Calculated properties

The reaction O-H* + Hf(NMe2)4 → O-Hf(NMe2)3* + HNMe2 (Hf(NMe2)4 = tetrakis(dimethylamido)hafnium) on wurtzite-phase ZnO(0001) hydroxylated to a coverage of 5.6 bridge-bonded OH per nm² (1.08 nm² slab cell, gas phase at 10 Pa) was studied in transition-state theory on optB88-vdW//r2SCAN+rVV10 (remark: not checked against measurements; the polar slab has an unscreened field), where its k_B T² d ln k_des/dT for the gaseous product at 250 °C equals 0.71 eV and its lg(k_des/s⁻¹) for gaseous product desorption, T = 250 °C equals 11.5.

The reaction O-H* + RuCpEt(CO)2 → O-RuEt(CO)2* + CpH (RuCpEt(CO)2 = dicarbonyl(cyclopentadienyl)(ethyl)ruthenium) on methylated amorphous SiO2 as a model for SiOCH, with 2.8 Si–CH3 nm⁻² and 1.4 OH nm⁻² (1.45 nm² slab cell, gas phase at 10 Pa) was studied in transition-state theory on r2SCAN+rVV10 (remark: not checked against measurements; one patch of a glass that a learned potential made; the slab may have a lower form), where its k_B T² d ln k_des/dT for the gaseous product at 250 °C equals 0.92 eV, its log10 of the frequency factor for desorption of the gaseous product in s⁻¹ at 250 °C equals 17.5 and its lg(k_des/s⁻¹) for gaseous product desorption, T = 250 °C equals 8.6.

The reaction C5H13O3Si* + H* → C5H14O3Si at a full inhibitor layer of trimethoxy(propyl)silane (bound by Si(nPr)(OMe)3 + H* → SiC5H13O2* + CH4O; 2.5 per nm²) on amorphous HfO2 with 6.7 OH/nm² (1.19 nm² supercell) was studied in transition-state theory on ωB97M-V//r2SCAN+rVV10 (remark: r2SCAN+rVV10 missed its lab check on layers' densities and losses; one patch of a glass that a learned potential made), where its k_B T² d ln k_des/dT for the gaseous product at 250 °C equals 1.06 eV and its lg(k_des/s⁻¹) for gaseous product desorption, T = 250 °C equals 9.7.

The reaction N-H* + LaCp3 → N-La(C5H5)2* + CpH (LaCp3 = tris(cyclopentadienyl)lanthanum) on non-crystalline Si3N4 with 4.3 surface NH2 and 4.3 surface NH per square nanometer (1.16 nm² slab cell, gas phase at 10 Pa) was studied in transition-state theory on r2SCAN+rVV10 (remark: not checked against measurements; its edge-sharing tetrahedra may be unusually reactive; one patch of a glass that a learned potential made; the slab has a lower form), where its k_B T² d ln k_des/dT for the gaseous product at 250 °C equals 0.46 eV, its log10 of the frequency factor for desorption of the gaseous product in s⁻¹ at 250 °C equals 16.5 and its lg(k_des/s⁻¹) for gaseous product desorption, T = 250 °C equals 12.1.